PBEsol + non-self-consistent spin-orbit coupling on rescaled r2SCAN geometries run on tantalum arsenide (space group I4_1md), freestanding (100) thin film (t = 1.21 nm), 7-monolayer film, J ∥ [001], 300 K (remark: not checked against measurements; functionals differ widely on its moments) finished: G_ball/W = 1.57 G₀/nm, ballistic conductance per unit area = 0.102 ×10¹⁵ S/m², ballistic conductance per unit area relative to bulk = 5.21, (σ/τ)/(σ/τ)_bulk at equal constant τ = 2.80
PBE0-D3(BJ)/SMD//B3LYP-D4 run on aqueous reaction HfF3-OSi(OH)3 + HF (Hf–O cleavage, Hf silicate cluster model), 3 additional explicit H₂O, etchant at 1 mol L⁻¹, path starting with binding of the new group at the metal center (remark: this method missed its lab check; includes the metal's uptake of water; the metal may hold too few waters; forms with a further bridge, which can be much lower, were left out) finished: ΔG_RC relative to isolated reactants (T = 25 °C) = -65.6 kJ mol⁻¹, relative Gibbs energy of TS1 (Hf-F formation, 25 °C, separated reactants taken as zero) = -22.7 kJ mol⁻¹, Gibbs free energy of the first intermediate (bond intact, new non-water ligand on the metal) relative to the separated reactants at 25 °C = -32.2 kJ mol⁻¹, ΔG of the second intermediate vs. separated reactants (bond intact, new ligand other than H2O on the metal, 25 °C) = -68.1 kJ mol⁻¹, free-energy change from the separated reactants to the third intermediate at 25 °C (scissile bond intact, incoming non-water group coordinated to the metal) = -76.8 kJ mol⁻¹, G_rel of the 4th TS (Hf–O bond-breaking step, 25 °C, separated reactants as reference) = -48.7 kJ mol⁻¹